Calculated properties

DFT (LDA) gives CaLaIn4 (Imm2) (-3% uniaxial strain along [100]) an electronic density of states near the Fermi level (within about 0.2 eV) of 0.558 states/eV per atom.

mBEEF gives Al<sub>3</sub>PdZr<sub>3</sub>Ge<sub>2</sub> (P-62m) a V/N of 17.3 Å^3/atom.

hybrid DFT (HSE06) gives BaAuZn2 (R3m) a theoretical E<sub>gap</sub> of 0.00 eV.

GAM gives Pd<sub>2</sub>NbTi<sub>3</sub> (P4/mmm) a V/N of 16.7 Å^3/atom.